Compound & Symmetry & System & Method & Remark & Result \\
\hline
VFeP$_{2}$S$_{6}$ & C2 & - & rVV10 & - & smallest first-neighbour distance of iron 2.417 angstrom; longest Fe–X distance (X = first-shell neighbor) 2.691 angstrom \\
Mo3Fe3AlGe & Pm & - & DFT-PBE & - & smallest first-neighbour distance of iron 2.537 angstrom; longest Fe–X distance (X = first-shell neighbor) 2.842 angstrom \\
MnFePt$_{2}$Ni$_{4}$ & C2/m & - & DFT-PBE & - & smallest first-neighbour distance of iron 2.607 angstrom; longest Fe–X distance (X = first-shell neighbor) 2.658 angstrom \\
Fe$_{3}$Pt$_{3}$PdNi$_{5}$ & Pm & - & DFT-PBE & - & smallest first-neighbour distance of iron 2.463 angstrom; longest Fe–X distance (X = first-shell neighbor) 2.811 angstrom \\
NiFe & C2/m & - & DFT-PBE & - & smallest first-neighbour distance of iron 2.496 angstrom; longest Fe–X distance (X = first-shell neighbor) 2.561 angstrom \\
MnFe$_{7}$ & P2/m & - & DFT-PBE & - & smallest first-neighbour distance of iron 2.431 angstrom; longest Fe–X distance (X = first-shell neighbor) 2.479 angstrom \\
Fe$_{5}$Ni & C2/m & - & DFT-PBEsol & - & smallest first-neighbour distance of iron 2.427 angstrom; longest Fe–X distance (X = first-shell neighbor) 2.447 angstrom \\
FeCoNi & P2/m & - & DFT-PBE & - & smallest first-neighbour distance of iron 2.479 angstrom; longest Fe–X distance (X = first-shell neighbor) 2.576 angstrom \\
Fe$_{4}$PtNi$_{3}$ & C2/m & - & DFT-PBE & - & smallest first-neighbour distance of iron 2.485 angstrom; longest Fe–X distance (X = first-shell neighbor) 2.682 angstrom \\
MnFe$_{3}$ & C2/m & - & DFT-PBE & - & smallest first-neighbour distance of iron 2.424 angstrom; longest Fe–X distance (X = first-shell neighbor) 2.520 angstrom \\
Fe5Ni2 & C2/m & - & DFT-PBE & - & smallest first-neighbour distance of iron 2.429 angstrom; longest Fe–X distance (X = first-shell neighbor) 3.026 angstrom \\
TiFe3O6 & R3 & +2% biaxial strain in the (0001) plane, other dimensions held & DFT-PBE & doubtful & smallest first-neighbour distance of iron 1.968 angstrom \\
FeBN$_{2}$ & P$\bar{3}$m1 & - & rev-vdW-DF2 & doubtful & smallest first-neighbour distance of iron 1.725 angstrom; longest Fe–X distance (X = first-shell neighbor) 1.725 angstrom \\
CuFeV$_{2}$O$_{7}$ & C2 & - & DFT-PBEsol & - & smallest first-neighbour distance of iron 1.934 angstrom; longest Fe–X distance (X = first-shell neighbor) 2.041 angstrom \\
MnFeNi & Cm & - & DFT-PBE & - & smallest first-neighbour distance of iron 2.430 angstrom; longest Fe–X distance (X = first-shell neighbor) 2.536 angstrom \\
FeSbS4 & Cm & - & PBE+D3(BJ) & - & smallest first-neighbour distance of iron 2.305 angstrom; longest Fe–X distance (X = first-shell neighbor) 2.329 angstrom \\